[r2SCAN] amorphous indium gallium zinc oxide with an atomic ratio of In:Ga:Zn = 1:1:4, Zn atom (bonded to 4 O; 3.84 Å from the defect) at an O vacancy (charge 0; the missing O was bonded to 1 In, 1 Ga and 2 Zn; nearest metals Ga at 1.6 Å, Zn at 1.7 Å, In at 2.1 Å, Zn at 2.6 Å and Ga at 3.3 Å) (remark: not checked against measurements; a learned potential made the glass; with the core hole its sign may differ): initial-state Zn 1s core-level binding energy shift relative to the Zn average in the defect-free film = 0.03 eV, initial-state Zn 1s core-level binding energy shift relative to the same atom in the defect-free structure = 0.01 eV
[r²SCAN molecular dynamics] reconstructed clean m-HfO2(001) surface, subsequently with O exchanged for 2 F (8.5 per nm²), recoil ejection of F from the surface, kick along the outward normal to the F atom, which has 3 F-Hf bonds to the surface and lies 2.54 Å below the highest atom, 1.06 nm² cell at 0 K, one trajectory after a recoil of 16.88 eV: vertical rise Δz of F at 4.15 fs = 0.54 Å, vertical rise Δz of F at 8.45 fs = 1.08 Å, vertical rise Δz of F at 12.41 fs = 1.52 Å, vertical rise Δz of F at 18.17 fs = 2.02 Å, vertical rise Δz of F at 26.01 fs = 2.55 Å, vertical rise Δz of F at 34.91 fs = 3.04 Å
[PBEsol (partly with r²SCAN force constants) + T-matrix] diamond cubic Si [Fd-3m], interstitial Co, charge +1, 2 unpaired electrons (remark: not checked against measurements; leaves out scattering by the defect's spin or reorientation; sensitive to a small gap between the defect's levels): lowest frequency of resonant phonon scattering, identified from phase shifts, sharp or broad = 3.1 THz
[r2SCAN] GaSb, oxygen replacing antimony (O_Sb), charge +1, C3v symmetry, atom: the defect's O, with 3 Ga as neighbours: maximum eigenvalue of the atom's 3×3 on-site Hessian block (all other atoms frozen) = 7.56 eV/Å², middle eigenvalue of the on-site force-constant matrix with all other atoms held fixed = 7.51 eV/Å², lowest eigenvalue of the single-atom Hessian (all other atoms frozen) = 3.33 eV/Å²
[PBEsol at r²SCAN's lattice] 4H-SiC, silicon-sulfur pair (Si_C–S_C), 4H polytype, charge 0, C1 symmetry, local vibrational mode: the 2nd highest of 3, in a phonon gap (remark: its lab check passed, but had no case like this): harmonic wavenumber = 656 1/cm
[TASK on r²SCAN geometries] InGaZnO4 (R3m) with Br on 2.78% of the O sites (1.4×10²¹ cm⁻³), crystal with Ga and Zn in separate layers, periodic array of neutral dopants, site beside 1 Ga and 3 Zn, at the undoped r2SCAN lattice, site symmetry m, no spin-orbit coupling (remark: the same calculation in HSE06 missed its lab check): ΔE_BM (pristine host, rigid-band model, equal electron density) = 1.265 eV, optical effective mass of the undoped host in the rigid-band approximation at the same electron concentration = 0.476 mₑ, unscreened plasmon energy of the undoped host at matched electron density in the rigid-band approximation (RBA) = 1.99 eV
[rev-vdW-DF2] the reaction CH3CH(CH3)O* → CH3C(CH3)O* + H* on Pt(111) (remark: this method missed its lab check): energy barrier for the surface reaction from the adsorbed initial state = 0.22 eV
[BEEF-vdW + harmonic transition-state theory on rescaled rev-vdW-DF2 geometries and vibrations] outward migration of B at the C54-phase TiSi2(131) surface with mixed Si/Ti termination, axes a < b < c, 1.4 B atoms/nm², from its most stable site 2.15 to 4.3 Å deep to that up to 2.15 Å deep (remark: not checked against measurements; the saddle leads to a state with a displaced host atom): lg(k/s⁻¹) at 200 °C = 7.0, lg(k/s⁻¹) at 300 °C = 8.0, lg(k/s⁻¹) at 400 °C = 8.8
[rev-vdW-DF2] CH3CH2I adsorbed on the Ir(111) surface with 1.9 preadsorbed EtCp ligands per nm², 1.61 nm² cell: shortest interfacial I–Ir bond, adsorbate I to surface Ir = 2.68 Å, longest intra-adsorbate C-H bond length = 1.11 Å, length of the C–C bond in the adsorbed state = 1.51 Å, intramolecular C–I bond length of the adsorbed species = 2.22 Å
[rev-vdW-DF2] substitutional Ir impurity at a lattice site 0.3 Å beneath the (10-11) surface of Ru (remark: this method missed its lab check on pure metals): substitution energy of Ir for Ru relative to bulk Ir and bulk Ru = -0.40 eV, segregation energy E_seg with respect to the same type of site at a depth of 4.4 Å (negative if this site is favoured) = -0.17 eV
[HSE06 on r²SCAN geometries] amorphous indium gallium zinc oxide with an atomic ratio of In:Ga:Zn = 1:2:1, H atom (of a hydroxyl; nearest O at 0.984 and 1.85 Å; its O has Ga at 1.89 Å (which has 4 O), Ga at 1.97 Å (5 O)) at interstitial H (charge +1; as a hydroxyl; nearest metals Ga at 2.3 Å, Ga at 2.4 Å, In at 2.8 Å, Ga at 2.9 Å and In at 3.0 Å) (remark: such values missed their lab check, which had only other elements; a learned potential made the glass; includes a lasting rearrangement of the glass): ²H quadrupolar coupling constant (C_Q) = 0.238 MHz, EFG tensor asymmetry = 0.16
[r2SCAN] additional B atom in a-Ti35Al15N50, in one cell, at the highest saddle of the easiest endless path, with nearby atoms N 1.36, Ti 2.14, Ti 2.21, Ti 2.40 Å away (remark: a learned potential made the glass): Bader atomic charge q(B) = 0.21 e, approximate partial atomic volume of boron = 13.1 Å3, maximum atomic displacement in the host (occurring for Ti) = 1.01 Å
[rev-vdW-DF2] hydroxyl-terminated α-Al2O3(0001) (15.3 μ-OH/nm²), band of the symmetric C-H stretch of CH3 bonded to Si (2 modes per cell) at the reacting site after the step O-H* + O-SiMe2(NMe2)* → (O)2SiMe2* + HNMe2 (earlier: SiMe2(NMe2)2 binds at O-H and loses NMe2 as HNMe2), 1.4 nm² cell (remark: the product may have lower forms): average bond length for the stretching mode = 1.103 Å
[HSE06] tetragonal SnZn2O4 [P4_122, No. 91], interstitial molybdenum (Mo_i) (remark: this charge state isn't settled): Mo–O nearest-neighbour bond length for charge +6 = 1.78 Å, Mo–O nearest-neighbour bond length for charge +5 = 1.90 Å
[r²SCAN+rVV10] polar orthorhombic (Pca21) HfO2 with Ce on 12.5% of the cation sites, (111) film at 0% biaxial strain, one quasi-random Hf28Ce4O64 cell, uniform polarization reversal through the tetragonal structure (remark: not checked against measurements): barrier height for polarization switching = 61.3 meV per formula unit, total energy change on polarization reversal with the dopant configuration frozen = 3.5 meV per formula unit, half the switched polarization along c = 48.8 μC/cm2, spontaneous polarization P_s perpendicular to the film plane = 28.4 μC/cm2
[RPBE//rev-vdW-DF2] NH3 adsorbed on Mo(321) with a precoverage of 3.0 (CH3)3CN nm⁻², 1.67 nm² cell (remark: the same calculation in rev-vdW-DF2 missed its lab check on clean surfaces; the layer rearranges into a lower form than its reference; the search may have missed a lower arrangement of the layer; the clean surface's cell may differ in width): adsorption energy penalty vs. the clean surface (positive = weaker binding) = 0.46 eV